Ca2MnBr6, free-standing 2D crystal by r²SCAN+rVV10 => largest local spin magnetic moment μ_spin 4.632 Bohr magnetons
CuMoO4-III by mBEEF (remark: not the ground state) => largest local spin magnetic moment μ_spin 0.688 Bohr magnetons